Computed values

Task: estimate the r²SCAN+SOC result for BaCa3ZnAg in Imm2 (remark: doubtful: it includes the strain energy of another functional's geometry).
Answer: energy of mixing ΔE_mix (reference states: BaCa3Zn2 and BaCa3Ag2, both in space group P4mm) 5.882 meV per atom